{"formula": "Heusler ScPd2Sn", "sg": "Fm-3m", "xc": "PBEsol + Boltzmann transport with electron-phonon scattering", "remark": "the same calculation in r2SCAN missed its lab check", "phonon-limited resistivity at 295 K [μΩ cm]": 52.1, "electron mean free path at 295 K, as ρλ over the phonon-limited resistivity [nm]": 2.70}
{"formula": "orthorhombic (Pca2_1) Hf0.5Zr0.5O2(001) ferroelectric capacitor with W(110) electrodes at zero bias", "case": "8 cation planes thick, ordered alloy, bcc W strained to fit the film, single domain, polarization counted from cubic fluorite, with Si in place of all the outermost cations at its top interface, polarized away from the top interface", "xc": "r2SCAN+rVV10", "remark": "not checked against measurements; an interface reacted", "out-of-plane zero-field polarization of the structure in the film's middle (counted from cubic fluorite) [μC/cm²]": 56.0, "electric displacement field in the film's middle [μC/cm²]": 56.8, "out-of-plane strain in the film's middle (relative to the bulk at the same in-plane lattice) [%]": -0.2}